a fit to the RPA's screening (on r2SCAN's bands) gives CdMg3Te4 (P-43m) a screening wavenumber of 1.10 Å⁻¹.
a fit to the RPA's screening (on r2SCAN's bands) gives TaCu2KSe4 (Ama2) a screening wavenumber of 1.22 Å⁻¹.